gaseous InF2(NH2), name: amidodifluoroindium by binary-encounter-Bethe (BEB) theory on G0W0 levels//ωB97X-D3(BJ) (remark: not checked against measurements) → electron-impact total ionization cross section (TICS) at 100 eV 9.05 Å², electron-impact total ionization cross section (TICS) at 200 eV 8.08 Å², electron-impact total ionization cross section (TICS) at 500 eV 5.27 Å², electron-impact total ionization cross section (TICS) at 1000 eV 3.35 Å²
MgO in Fm-3m, Ti on Mg's site next to interstitial H, charge -1, spin 1, about C3v symmetry, nucleus: O with 6 Mg at 2.00 to 2.23 Å and 1 H at 2.05 Å, 3.74 Å from the atom with the most spin by HSE06 → oxygen-17 hyperfine interaction tensor eigenvalue closest to zero 2.84 MHz, ¹⁷O A-tensor eigenvalue of intermediate magnitude 2.84 MHz, largest-magnitude principal value of the ¹⁷O hyperfine tensor 3.59 MHz, core contribution to the ¹⁷O Fermi contact term -0.35 MHz